Calculated properties

When a (11-20) slab of Al2GaP3 [P3m1, no. 156] (t_film = 7.7 Å) is calculated with LDA, the E_vac − E_CBM is 4.57 eV.
When a sheet of Zr4N4Cl3Br is calculated with HSE03 (remark: doubtful), the E_vac − E_CBM is 4.42 eV.
When a two-dimensional (2D) nanosheet of InBiSb4Te9 [Cm, no. 8] (2-layer stack) is calculated with PBEsol+D3(BJ) (remark: doubtful), the E_vac − E_CBM is 4.52 eV.
When a (110) slab of zinc-blende GaAs (t_film = 10.1 Å) is calculated with GGA-PBEsol, the E_vac − E_CBM is 4.27 eV. In the lab, it shows an electron affinity of 4.07 eV (single crystal, (110) face, photoelectric threshold minus gap).
We ran r²SCAN on the (010) surface of Lu2YN3 [Immm] (4.8 Å film) and found that its E_vac − E_CBM is 2.03 eV.
When a (0001) slab of Al2O3 [P3_121, no. 152] (t_film = 5.5 Å) is calculated with HSE06@PBE, the E_vac − E_CBM is 2.99 eV. In the lab, Al2O3 (amorphous) shows an electron affinity of 3 eV.
We ran r²SCAN on a (010) slab of ordered NbAs0.5P0.5 [Imm2, no. 44] (t_film = 3.4 Å) and found that its E_vac − E_CBM is 4.78 eV.
When a (11-20) slab of ordered Ga0.5Al0.5N [P3m1, no. 156] (t_film = 7.9 Å) is calculated with GGA-PBEsol, the E_vac − E_CBM is 3.60 eV.
We ran optB86b-vdW on a two-dimensional (2D) nanosheet of WS2 and found that its E_vac − E_CBM is 4.11 eV.
When the (10-10) surface of wurtzite AlAs [P63mc] (13.9 Å film) is calculated with GGA-PBEsol, the E_vac − E_CBM is 3.96 eV. As measured, AlAs (F-43m) has an electron affinity of 3.5 eV (300 K).
We ran r²SCAN on a (10-10) slab of MgCd5S5Se [P31m, no. 157] (t_film = 12.4 Å) and found that its E_vac − E_CBM is 4.10 eV.
When a two-dimensional (2D) nanosheet of Zr2HfSe6 [C2/m, no. 12] (2-layer stack) is calculated with HSE06@PBE, the E_vac − E_CBM is 4.79 eV.